DFT results

Q: What does PBEsol give for Rh3MnAs4 [Pm]?
A: The frequency of the lowest Γ-point optical mode (negative values denote imaginary frequencies) is 98.73 cm⁻¹.

Q: What does PET-OMAD-S (machine-learned potential) give for CdHg3Zn4Se8 [P3m1]?
A: The formation energy is -0.45 eV per atom.

Q: What does HSE06 give for a two-dimensional crystal of AmOBr (americium oxybromide) (+1.5% biaxial strain in its plane)?
A: The magnetic moment per atom is 2.00 μB/atom.

Q: What does PBEsol+SOC give for Mn4FePtNi4 [P4/m]?
A: The density of states within about 0.2 eV of the Fermi energy is 0.805 states/eV per atom, the largest atomic spin magnetic moment is 3.449 μB and the largest absolute orbital contribution to an atom's magnetic moment is 0.065 μB.

Task: estimate the MS2 result for BaSrAg2P2 [P-3m1].
Answer: theoretical smallest valence-to-conduction band gap at the same k-point 0.540 eV

Q: What does HSE06 give for CaMnAsH [P4/nmm] (at 10 GPa)?
A: The theoretical band gap is 0.00 eV.

Q: What does PBEsol give for In2SnO [P6_3/mmc]?
A: The bulk elastic modulus is 61 GPa.

Q: What does HSE06 give for CaCrF6 [R-3] (remark: doubtful: it relaxed to a cell whose proportions differ from the given one's by over 8%)?
A: The Voigt–Reuss–Hill shear modulus is 14.91 GPa, the VRH Young's modulus is 26.46 GPa, the c11 is 26.40 GPa, the c12 is -14.99 GPa, the c13 is 5.12 GPa and the c33 is 34.96 GPa.